1. La3RhIn3Sn2 in P-62m, (10-10) surface, 19.9 Å film: rev-vdW-DF2 work function 3.32 eV
2. Ni7In3 in C2/m, (100) surface, 13.0 Å film: OFR2 work function 4.32 eV
3. La6In2Sb (10-10) in P-62m, No. 189, film thickness 22.6 Å: hybrid DFT (HSE06) near-Fermi-level density of states (DOS, window half-width ≈ 0.2 eV) 1.112 states/eV per atom
4. Ti2Co2Al in P4/mbm, (100) surface, 6.8 Å film: DFT-LDA (remark: doubtful: it includes the strain energy of another functional's geometry) specific surface energy 2.56 J m⁻²
5. Cs2AuBi in Cmcm, No. 63: hybrid DFT (HSE06) computed largest E_g near the Fermi energy 1.344 eV, computed HOMO-LUMO gap 1.344 eV
6. Ta2NiGe in P21/m, (001) surface, 13.1 Å film: hybrid DFT (HSE06) work function 3.92 eV
7. AuAg2S2 in I4/mmm, (101) surface, 3.6 Å film: DFT (r2SCAN) avg. NN distance r_NN 2.315 angstrom, geometric slab thickness excluding atomic radii 2.542 angstrom, shortest interatomic distance 2.276 angstrom
8. SrPdAgAs2 in P4/nmm, No. 129: DFT (PBEsol) average volume per atom 20.4 Å³ per atom